| crystal | space group | method | formation energy [eV per atom] |
|---|---|---|---|
| cubic Mg₂O₈Ti₃ | P4₃32, #212 | r2SCAN | -3.22 |
| monoclinic As₄Ba₁₁Se₅ | C2, #5 | r2SCAN | -1.82 |
| Zn2ScSbO6 | R3 | r2SCAN | -2.18 |
| rhombohedral LuOs₂Re₃Ta₄ | R-3m, #166 | r2SCAN | -0.42 |
| monoclinic O₁₃Re₂W₂ | C2, #5 | r2SCAN+U+rVV10 | -1.88 |
| Ca6CoVN6 | R3 | r2SCAN | -1.07 |
| triclinic Cr₅O₂₈Re₂Sc₄ | P1, #1 | r2SCAN+rVV10 | -2.30 |
| UB6O12 | R-3 | r2SCAN | -2.60 |